First-principles data

Calculations on Na2ZnSiSe4 (I-4) with PBEsol yield a lowest optical phonon at the zone centre (negative if imaginary) of 46.63 cm⁻¹. Calculations on SrTeO₄ (P2/c) with MACE-MPA-0 (machine-learned potential) yield a lowest optical phonon at the zone centre (negative if imaginary) of 65.18 cm⁻¹. With PBEsol, we obtain for SrAu₂Ag₂ (I4/mmm) a lowest optical phonon at the zone centre (negative if imaginary) of 66.61 cm⁻¹. Calculations on ordered Cd₀.₈Hg₀.₂Te (Cm) with PET-OMat-S (machine-learned potential) yield a lowest optical phonon at the zone centre (negative if imaginary) of 23.35 cm⁻¹.